Crystal  Case  Method  Remark  O-H distance in the transition state (breaking bond) [Å]  Magnitude of the transition state's imaginary frequency (rigid slab) [cm-1]  Net Bader charge on the adsorbate in the transition state [e]  Zero-point correction to the forward barrier [eV]
OH(a) → H(a) + O(a) on the (211) face of iridium precovered with oxygen at 9.1 atoms/nm²  1.09 nm² surface supercell  rev-vdW-DF2  the layer has a lower arrangement that the search missed; the layer rearranges into a higher form than its reference, and a lower one may exist; the search may have missed a lower arrangement of the layer  1.48  1081  -0.53  -0.20